First-principles data

| formula | symmetry | method | result |
|---|---|---|---|
| strontium phosphide (Sr3P2) | I-42d | r2SCAN+rVV10 | mean Bader charge on strontium atoms 1.37 e; mean Bader charge on phosphorus atoms -2.06 e |
| intermetallic MgCo2Al | P4/mmm | r2SCAN meta-GGA | mean Bader charge on magnesium atoms 1.56 e; mean Bader charge on cobalt atoms -1.65 e; mean Bader charge on aluminum atoms 1.75 e |
| strontium cadmium chloride (SrCd5Cl12) | C2/m | r2SCAN+rVV10 | mean Bader charge on strontium atoms 1.62 e; mean Bader charge on cadmium atoms 1.21 e; mean Bader charge on chlorine atoms -0.64 e |
| intermetallic Ag2Ga5 | C2/m | r2SCAN meta-GGA | mean Bader charge on silver atoms -0.24 e; mean Bader charge on gallium atoms 0.09 e |
| Y8GeTe4Se3 | R-3m | r2SCAN+rVV10 | mean Bader charge on yttrium atoms 1.67 e; mean Bader charge on germanium atoms -2.31 e; mean Bader charge on tellurium atoms -1.47 e; mean Bader charge on selenium atoms -1.72 e |
| Hf4C2BiTe | P-6m2 | r2SCAN meta-GGA | mean Bader charge on hafnium atoms 1.69 e; mean Bader charge on carbon atoms -2.30 e; mean Bader charge on bismuth atoms -1.00 e; mean Bader charge on tellurium atoms -1.17 e |
| P2N7H12Cl | P-1 | r2SCAN+rVV10 | mean Bader charge on phosphorus atoms 3.68 e; mean Bader charge on nitrogen atoms -1.73 e; mean Bader charge on hydrogen atoms 0.46 e; mean Bader charge on chlorine atoms -0.78 e |
| Mn3(AsO4)2 | P2_1/c | r2SCAN+U | mean Bader charge on manganese atoms 1.58 e; mean Bader charge on arsenic atoms 2.82 e; mean Bader charge on oxygen atoms -1.30 e |
| manganese titanium oxide (MnTi2O5) | C2/c | r2SCAN+U | mean Bader charge on manganese atoms 1.59 e; mean Bader charge on titanium atoms 2.37 e; mean Bader charge on oxygen atoms -1.26 e |
| C9H5ClN2OS | P-1 | r2SCAN+rVV10 | mean Bader charge on carbon atoms 0.33 e; mean Bader charge on hydrogen atoms 0.13 e; mean Bader charge on oxygen atoms -1.14 e; mean Bader charge on nitrogen atoms -1.27 e; mean Bader charge on sulfur atoms 0.28 e; mean Bader charge on chlorine atoms -0.25 e |
| tungsten beryllium boride (W4BeB3) | Pmm2 | r2SCAN meta-GGA | mean Bader charge on tungsten atoms 0.49 e; mean Bader charge on beryllium atoms 1.46 e; mean Bader charge on boron atoms -1.14 e |
| intermetallic Ca3ZnGa2 | P4/mmm | r2SCAN meta-GGA | mean Bader charge on calcium atoms 1.30 e; mean Bader charge on zinc atoms -1.22 e; mean Bader charge on gallium atoms -1.34 e |
| intermetallic Sc2PtZn16 | R3m | r2SCAN meta-GGA | mean Bader charge on scandium atoms 1.55 e; mean Bader charge on platinum atoms -1.21 e; mean Bader charge on zinc atoms -0.12 e |
| TiPd2Pt | P4/mmm | r2SCAN meta-GGA | mean Bader charge on titanium atoms 1.63 e; mean Bader charge on palladium atoms -0.39 e; mean Bader charge on platinum atoms -0.85 e |
| ruthenium chromium germanide (Ru2CrGe) | Fm-3m | r2SCAN meta-GGA | mean Bader charge on ruthenium atoms -0.59 e; mean Bader charge on chromium atoms 0.95 e; mean Bader charge on germanium atoms 0.23 e |
| Rb2PaNp2Se6 | C2/m | r2SCAN+rVV10 | mean Bader charge on rubidium atoms 0.81 e; mean Bader charge on protactinium atoms 2.10 e; mean Bader charge on neptunium atoms 1.80 e; mean Bader charge on selenium atoms -1.22 e |